{"formula": "orthorhombic Nb2CN", "sg": "Imma", "xc": "SevenNet-0 (machine-learned potential)", "cell volume per atom [Å³ per atom]": 11.3}
{"formula": "monoclinic titanium platinum palladium silicide Ti2PtPdSi4", "sg": "Pm", "case": "under uniaxial strain of +2% in the [010] direction", "xc": "PET-MAD-S 1.6 (machine-learned potential)", "cell volume per atom [Å³ per atom]": 14.9}
{"formula": "monoclinic cadmium mercury zinc sulfide Cd4HgZnS6", "sg": "Cm", "xc": "Stillinger-Weber (force field)", "cell volume per atom [Å³ per atom]": 24.0}
{"formula": "monoclinic ordered PbSn2S0.5Se2.5", "sg": "Cm", "xc": "MACE-MPA-0 (machine-learned potential)", "cell volume per atom [Å³ per atom]": 28.1}